BaSeF6 (space group R-3m, No. 166) by r2SCAN meta-GGA → m*_DOS (electrons) 3.3 m_e, NC (300 K) 1.5e+20 cm^-3, energy offset of the second conduction band from the first 0.66 eV, hole effective mass mp* 4.1 m_e, hole DOS effective mass 13 m_e, effective density of states in the valence band at 300 K 1.2e+21 cm^-3
LaMgPtGe2 (space group I-4m2, No. 119) by r2SCAN meta-GGA → C11 168 GPa, C12 60.1 GPa, C13 68.9 GPa, C33 169 GPa, C44 66.6 GPa, C66 52.2 GPa
Y4RhGa12 (space group Im-3m, No. 229) by r2SCAN meta-GGA → bulk modulus B0 89 GPa
Tm2CuB4O10 (space group P2_1/c, No. 14) by r2SCAN meta-GGA → Pugh's ductility index (B/G) 1.71, longitudinal wave velocity 7.47 km/s, transverse sound velocity 4.29 km/s, Debye velocity 4.76 km/s, ΘD 686 K, minimum lattice contribution to the thermal conductivity 2.1 W/mK
ZrTeS4 (space group P2/m) by r²SCAN+SOC → spin splitting of the valence band 0.00 meV, spin-splitting coefficient αVB 0.00 eV Å, spin-orbit-induced spin splitting in the conduction band 0.00 meV, spin-splitting parameter α of the conduction band 0.00 eV Å
Sr2Mn(CO3)F5 (space group P2_1/c, No. 14) by r²SCAN+U → Mn-site Vzz -8.03 ×10²¹ V/m², EFG asymmetry parameter η at the Mn site 0.58, Mn NQCC (absolute value) 64.1 MHz, maximum manganese nuclear quadrupole resonance (NQR) frequency 18.2 MHz, C-site Vzz 2.98 ×10²¹ V/m², EFG asymmetry parameter η at the C site 0.31
Ca2Rh12Ge7 (space group P-6) by r2SCAN meta-GGA → ΔEf -0.67 eV per atom
Mg8Au2In (space group Imm2, No. 44) by r2SCAN meta-GGA → Fermi-level DOS projected onto Au 5d orbitals (per eV per Au atom) 0.030, Fermi-level DOS projected onto In 5s orbitals (per eV per In atom) 0.044, Fermi-level DOS projected onto In 5p orbitals (per eV per In atom) 0.52
Ag7Au2In2Sn (space group Imm2, No. 44) by r2SCAN meta-GGA → interband contribution to ε2 at 0.5 eV 139, interband contribution to ε2 at 0.75 eV 71, interband contribution to ε2 at 1 eV 44, interband contribution to ε2 at 1.25 eV 27, interband contribution to ε2 at 1.5 eV 19, interband contribution to ε2 at 2 eV 12
Fr3CoO3 (space group P2_1/m, No. 11) by r²SCAN+U+rVV10 → energy separation to the next valence band of the same spin 0.02 eV
Cs2KGdAt6 (space group Fm-3m, No. 225) by r²SCAN+rVV10 → Gd 4f electron count per atom (filled states) 7.1, gadolinium 4f band centre (filled states only, valence band top at zero) -4.66 eV, At 6p electron count per atom (filled states) 5.5, astatine 6p band centre (filled states only, valence band top at zero) -1.12 eV
Ac2TcO6 (space group P21/c) by r2SCAN meta-GGA → TC 19 K, mean-field transition temperature TMF 30 K, Weiss temperature θW 30 K, magnon bandwidth W 28 meV, spin-wave stiffness coefficient 42 meV Å², exchange stiffness constant 0.12 pJ/m
PbAsF5 (space group P1, No. 1) by r²SCAN+SOC → spin splitting of the valence band 20 meV, spin-orbit-induced spin splitting in the conduction band 240 meV
ZrCo4Ni (space group F-43m, No. 216) by r2SCAN meta-GGA → smallest cobalt–cobalt separation d_min 2.36 angstrom, Co–Ni nearest-neighbor distance 2.78 angstrom, Zr–Co nearest-neighbor distance 2.78 angstrom
CrGeVO6 (space group P4_2nm, No. 102) by r²SCAN+U → AFM ordering temperature (TN) 13 K, mean-field transition temperature TMF 17 K, Weiss temperature θW 0.75 K, magnon bandwidth W 3.6 meV, max. magnon speed 1.4 km/s, slowest spin-wave velocity vsw 0.79 km/s
MnAl2TiO6 (space group R3, No. 146) by r²SCAN+U → bulk modulus B0 213 GPa
Th2PuN5 (space group C2/c) by HSE06 hybrid DFT → calculated Eg (direct) 1.39 eV
LaAlSn (space group I4_1md, No. 109), 119Sn Mössbauer parameters by r2SCAN meta-GGA → isomer shift at Sn nuclei (CaSnO3 or SnO2 standard) 1.64 mm/s, Sn Mössbauer ΔEQ 0.45 mm/s, Sn-site Vzz -5.35 ×10²¹ V/m², EFG asymmetry parameter η at the Sn site 0.16
SrPtAuSb2 (space group P2_1/m, No. 11) by r2SCAN meta-GGA → ΔEf -0.77 eV per atom
ThRhBi (space group F-43m) by r²SCAN+rVV10 → CBM effective mass 0.28 m_e
Li2B12H12 (space group P2_1/c, No. 14) by r2SCAN meta-GGA → ⟨V_Bader⟩(Li) 3.8 Å3, ⟨V_Bader⟩(B) 6.7 Å3, ⟨V_Bader⟩(H) 11.2 Å3
ZrNb2B6 (space group P6/mmm, No. 191) by r2SCAN meta-GGA → ΔEf -0.85 eV per atom
Bi2FeO6 (space group P42/mnm) by r²SCAN+U → plasma energy ħω_p 2.36 eV, Fermi-surface rms average of vF 3.70 ×10⁵ m/s, resistivity–mean free path product (ρλ) 35.0 ×10⁻¹⁶ Ω m², smallest intraband plasma frequency 2.22 eV, plasma frequency along the direction where it is highest 2.43 eV, figure of merit ρλ along the optimal transport axis 33.2 ×10⁻¹⁶ Ω m²
Ba8As5Br (space group I-4, No. 82) by r²SCAN+rVV10 → Ba–As nearest-neighbor distance 3.22 angstrom, Ba–Br nearest-neighbor distance 3.43 angstrom